First-principles data

Sn₂Al₃CoSc₃(101̄0) (P6̄2m, hexagonal), t_film = 18.0 Å by DFT (r2SCAN) → density of electronic states g(E) within roughly 0.2 eV on either side of the Fermi level 0.379 states/eV per atom
Li2TlAlSe4 (I-4) by DFT (r2SCAN) → length of lattice vector a 5.947 Å, c 11.41 Å
TaFeGe (P-62m) by PBEsol+DMFT (remark: doubtful: the result may owe much to the strain of another method's geometry) → maximum PM-phase persistent d-shell moment 0.641 μB, largest instantaneous d-electron local moment 1.862 μB
Pt₃Pd₂Fe₄ (Fmm2, orthorhombic) by hybrid DFT (HSE06) → theoretical band-gap energy 0.00 eV
Cu₆AlTi (Pmm2, orthorhombic) by DFT-PBEsol → volume 12.1 Å³/atom
La2IrAg (R-3m) by vdW-DF-cx → formation energy from the elements -0.37 eV atom⁻¹
AlP(001) (P4₂/mnm, tetragonal), t_film = 15.6 Å by PBEsol+D3(BJ) (remark: doubtful: it includes the strain energy of another functional's geometry) → surface energy γ 1.18 J m⁻²
Al₂Hf₈C₃N₃ (P3̄m1, trigonal) by DFT (r2SCAN) → length of lattice vector a 3.247 Å, c 24.69 Å
Al₂NiW (Fm3̄m, cubic) by DFT (r2SCAN) → length of lattice vector a 6.013 Å
Sc₂SrO₄ (Fd3̄m, cubic) by r2SCANh → theoretical width of the largest electronic gap close to EF 5.004 eV, theoretical energy of the lowest unoccupied state relative to the highest occupied state 5.004 eV
Sn₂VNb₄(0001) (R3̄m, rhombohedral), t_film = 13.1 Å by hybrid DFT (HSE06) → theoretical band-gap energy 0.00 eV
AlNiW(100) (Cmmm, orthorhombic), t_film = 8.1 Å by DFT (r2SCAN) → density of electronic states g(E) within roughly 0.2 eV on either side of the Fermi level 0.848 states/eV per atom
Al₂Cr₂V₃ (R3̄m, rhombohedral) by MACE-MPA-0 (machine-learned potential) → formation energy from the elements -0.12 eV atom⁻¹
Ni₃FeCo₄ (P6̄m2, hexagonal) by WC → density of electronic states g(E) within roughly 0.4 eV on either side of the Fermi level 0.960 states/eV per atom, spin polarisation in the vicinity of the Fermi level -57.40 %, largest local magnetic moment (spin contribution) 2.530 μB
VTaN (P3m1, trigonal) by PBEsol+DMFT → maximum PM-phase persistent d-shell moment 0.180 μB, largest instantaneous d-electron local moment 1.816 μB
InCaAs (P4/nmm, tetragonal) by PET-OMAD-S (machine-learned potential) → bulk modulus K 38 GPa
In2Al3Sb5 (Imm2), (010) surface, 11.1 Å film by r2SCAN+rVV10 → theoretical Eg (direct) 1.380 eV
HgCd₃Ca₄Ge₄ (I4̄2m, tetragonal) by SG4 → volume 23.2 Å³/atom
Co₅MnPdFe₂ (Cm, monoclinic) by PET-OMat-S (machine-learned potential) → bulk modulus K 98 GPa
GaInO₂ (R3̄m, rhombohedral) by DFT (LDA) (remark: doubtful: it includes the strain energy of another functional's geometry) → formation energy from the elements -1.68 eV atom⁻¹
FePd2Cu (P4/mmm), neutral Pd vacancy, 32-atom cell, from the pure elements by MACE-MPA-0 (machine-learned potential) → formation enthalpy 1.64 eV
Sc₄AsSbBi₂ (P2/m, monoclinic), neutral bismuth vacancy (V_Bi) (site 2 of 2), 32-site supercell by BEEF-vdW → density of electronic states g(E) within roughly 0.4 eV on either side of the Fermi level 0.349 states/eV per atom
Mn₄VZr (F4̄3m, cubic), neutral vanadium-on-manganese antisite, 24-atom cell, chemical potentials of the pure elements by PET-OMat-S (machine-learned potential) → formation enthalpy 0.02 eV
Al₆Co₅ (C2/m, monoclinic), cobalt-site nickel (Ni_Co) (14-fold site), 1 out of 15 by DFT-PBEsol → density of electronic states g(E) within roughly 0.4 eV on either side of the Fermi level 0.465 states/eV per atom